DFT results

Q: What does LAK give for Ti2HfMoC4 [P2/m, #10] (remark: doubtful: it includes the strain energy of another functional's geometry)?
A: The formation energy is -0.71 eV per atom.

Q: What does WC give for CsLiCdO2 [P3m1, #156] (remark: doubtful: it includes the strain energy of another functional's geometry)?
A: The formation energy is -1.28 eV per atom.

Task: estimate the LAK result for La2RuAgC [P4/mmm, #123].
Answer: formation energy -0.34 eV per atom

Task: estimate the DFT-LDA result for TaGeP [P4/nmm, #129] (remark: doubtful: it includes the strain energy of another functional's geometry).
Answer: formation energy -0.52 eV per atom

Task: estimate the DFT-LDA result for tungsten trioxide [P21/c, #14] (remark: doubtful: it includes the strain energy of another functional's geometry).
Answer: formation energy -2.49 eV per atom
When WO3 (yellow, P21/c) is measured, the formation enthalpy is -200.8 kcal/mol (298 K).

Q: What does r2SCAN meta-GGA give for KRb3Sr4BiAs3 [I4mm, #107]?
A: The formation energy is -0.94 eV per atom.

Q: What does HSE06 hybrid DFT give for Ba2GaSi3 [Pmm2, #25]?
A: The formation energy is -0.42 eV per atom.

Q: What does HSE06 hybrid DFT give for SrAlSi [Cmcm] (remark: doubtful: it includes the strain energy of another functional's geometry)?
A: The formation energy is -0.25 eV per atom.